bare Ru(0001), ordered monolayer of the phosphonic acid C11H25O3P (R-PO(OH)2 → RPO3H* + ½ H2, R = undecyl), 3.17 molecules per nm², 1 per cell | rev-vdW-DF2 (remark: this kind of calculation missed its lab check; such changes were mostly too negative) | change in work function on coating -2.26 eV
clean (001) surface of monoclinic WO3, ordered monolayer of the phosphonic acid C8H19O3P (R-PO(OH)2 → RPO3H* + H*, R = octyl, H* on a surface anion), coverage 3.69 molecules nm⁻², 2 per surface cell | rev-vdW-DF2 (remark: this kind of calculation missed its lab check; such changes were mostly too negative; protons moved, so the layer isn't quite the equation's product) | change in work function on coating (the step in the vacuum level, with no band bending) -2.05 eV
α-quartz SiO2(0001) with 9.7 geminal silanols per nm², ordered monolayer of the silanetriol C12H25F3O3Si (O-H* + R-Si(OH)3 → O-Si(OH)2R* + H2O, R = 12,12,12-trifluorododecyl), 4.87 molecules per nm², 1 per cell | r2SCAN+rVV10 on rev-vdW-DF2 geometries (remark: this kind of calculation missed its lab check; such changes were mostly too negative; the silanes aren't cross-linked; includes a rearrangement of the surface) | change in work function on coating (the step in the vacuum level, with no band bending) 0.40 eV
clean α-Al2O3(0001) surface, ordered monolayer of the amine C18H39N (R-NH2 → RNH2*, R = octadecyl), coverage 5.11 molecules nm⁻², 1 per surface cell | r2SCAN+rVV10 on rev-vdW-DF2 geometries (remark: this kind of calculation missed its lab check; such changes were mostly too negative) | change in work function on coating (the step in the vacuum level, with no band bending) -3.66 eV
pristine (101) face of TiO2 in the anatase structure, ordered monolayer of the sulfonic acid C8H18O3S (R-SO3H → RSO3* + H*, R = octyl, H* on a surface anion), coverage 5.17 molecules nm⁻², 2 per surface cell | BEEF-vdW on rev-vdW-DF2 geometries (remark: this kind of calculation missed its lab check; such changes were mostly too negative) | change in work function on coating (the step in the vacuum level, with no band bending) -0.81 eV
bare (100)-oriented copper surface, ordered monolayer of the carboxylic acid C3H6O2 (R-COOH → RCOO* + ½ H2, R = ethyl), coverage 3.94 molecules nm⁻², 1 per surface cell | r2SCAN+rVV10 on rev-vdW-DF2 geometries (remark: this kind of calculation missed its lab check; such changes were mostly too negative) | change in work function on coating -1.12 eV
bare monoclinic HfO2(001), ordered monolayer of the carboxylic acid C11H5F17O2 (R-COOH → RCOO* + H*, R = 1H,1H,2H,2H-perfluorodecyl, H* on a surface anion), 3.79 molecules per nm², 1 per cell | rev-vdW-DF2 (remark: this kind of calculation missed its lab check; such changes were mostly too negative; includes a rearrangement of the surface) | change in work function on coating (the step in the vacuum level, with no band bending) -0.04 eV
bare (110)-oriented molybdenum surface, ordered monolayer of the carboxylic acid C13H26O2 (R-COOH → RCOO* + ½ H2, R = dodecyl), coverage 4.09 molecules nm⁻², 2 per surface cell | rev-vdW-DF2 (remark: this kind of calculation missed its lab check; such changes were mostly too negative; a carboxylate has bent over, and binds through its carbon too) | change in work function on coating -0.82 eV
bare Pt(111), ordered monolayer of the thiol C12H10S (R-SH → RS* + ½ H2, R = biphenyl-4-yl), 5 molecules per nm², 2 per cell | optB88-vdW on rev-vdW-DF2 geometries (remark: this kind of calculation missed its lab check; such changes were mostly too negative; noisy by about 0.05 eV) | change in work function on coating -2.55 eV
bare (110)-oriented tungsten surface, ordered monolayer of the thiol C2H6S (R-SH → RS* + ½ H2, R = ethyl), coverage 4.04 molecules nm⁻², 2 per surface cell | rev-vdW-DF2 (remark: this kind of calculation missed its lab check; such changes were mostly too negative) | change in work function on coating -2.08 eV
bare Au(111), ordered monolayer of the phosphonic acid C12H27O3P (R-PO(OH)2 → RPO3* + H2, R = dodecyl), 4.58 molecules per nm², 1 per cell | optB88-vdW on rev-vdW-DF2 geometries (remark: this kind of calculation missed its lab check; such changes were mostly too negative; noisy by about 0.05 eV; without the herringbone reconstruction) | change in work function on coating 0.03 eV
bare (0001)-oriented cobalt surface, ordered monolayer of the thiol C11H24S (R-SH → RS* + ½ H2, R = undecyl), coverage 4.76 molecules nm⁻², 1 per surface cell | rev-vdW-DF2 (remark: this kind of calculation missed its lab check; such changes were mostly too negative) | change in work function on coating -1.83 eV